low-density amorphous InGaZnO4 (4.75 g/cm³), O atom (neighbours Ga at 1.85 Å (which has 3 O), In at 2.05 Å (5 O), In at 2.14 Å (5 O); 5.68 Å from the defect) at an O vacancy holding one H (charge 0; as H on metal; the missing O was bonded to 1 Ga and 3 Zn; nearest metals Ga at 1.6 Å, Zn at 1.8 Å, Zn at 2.2 Å, Zn at 3.7 Å and Zn at 3.8 Å) / HSE06 on r2SCAN geometries (remark: not checked against measurements; a learned potential made the glass; this form is never the stable one in HSE06) / ¹⁷O isotropic hfcc: -61.5 MHz / smallest-magnitude principal component of the oxygen-17 hyperfine interaction: -52.0 MHz / ¹⁷O hyperfine tensor eigenvalue of second-largest magnitude: -52.6 MHz / largest-magnitude principal value of the ¹⁷O hyperfine tensor: -80.0 MHz
amorphous In-Ga-Zn oxide (In:Ga:Zn = 2:1:2), O atom (neighbours Ga at 1.89 Å (which has 4 O), Zn at 1.97 Å (3 O), In at 2.24 Å (6 O), In at 2.50 Å (6 O); 3.17 Å from the defect) at an O vacancy (charge +1; the missing O was bonded to 2 In, 1 Ga and 1 Zn; nearest metals Zn at 1.9 Å, In at 2.2 Å, Ga at 2.4 Å, In at 2.6 Å and Zn at 3.1 Å) / LAK on r2SCAN geometries (remark: not checked against measurements; a learned potential made the glass; it may ionize in a larger cell; this form is never the stable one in HSE06) / ¹⁷O isotropic hfcc: -65.9 MHz / smallest-magnitude principal component of the oxygen-17 hyperfine interaction: -60.0 MHz / ¹⁷O hyperfine tensor eigenvalue of second-largest magnitude: -60.1 MHz / largest-magnitude principal value of the ¹⁷O hyperfine tensor: -77.6 MHz